DFT results

Compound & Space group & Theory & Result \\
\hline
LiSn$_2$As$_2$ & #166 & LDA & longitudinal sound speed c$_l$ 3.60 km s⁻¹; shear sound velocity 2.03 km s⁻¹; Debye temperature (Θ$_D$) 236 K \\
zircon-type ScPO4 & I41/amd & revPBE+D3 & maximum phonon frequency at Γ with the non-analytical term correction 1171 cm⁻¹ \\